DFT results

With HSE06 hybrid DFT, we obtain for a N self-interstitial in BN (space group #216) (charge 0, spin 1/2, about D2 symmetry, nucleus: B with 4 N at 1.53 to 1.57 Å, 3.58 Å from the atom with the most spin, mean of 4 alike) (remark: in a test radical the isotropic part was over 25% off the all-electron value) an isotropic ¹¹B hyperfine coupling a of 6.58 MHz and an axial ¹¹B hyperfine coupling b (A∥ = a + 2b) of 1.13 MHz.